DFT results

At the DFT-r2SCAN level, La substituting for Hf in a TiN(111)/monoclinic HfO2(001)/TiN(111) stack (distance 2.7 Å to the electrode's outermost atomic plane, interface 1, bonds to 6 O, 6.3×10¹³ cm⁻²) (remark: one site in one model; only its sign was checked against measurements) shows a shift in electron barrier height (positive if the EWF increases) of 0.21 eV.